First-principles data

Calculations on a free-standing (011) film of 12 cation layers cut from polar orthorhombic (Pca21) ZrO2 (polar axis c, bare, faces named by its polarization as cut) with r2SCAN+rVV10 (remark: not checked against measurements) yield an energy of the parent bulk crystal relative to the bulk monoclinic (P21/c) phase of 34.8 meV per cation.
Calculations on a T-phase (P42/nmc) HfO2 (001) film with 6 layers of metal ions and vacuum on both sides (indices for (a, b, c) = (3.6, 3.6, 5.2) Å, 1 NH3(ads) per 25 Å² on each side) with PBEsol on r2SCAN+rVV10 geometries (remark: not checked against measurements) yield an energy of the parent bulk crystal relative to the bulk monoclinic (P21/c) phase of 134.8 meV per cation.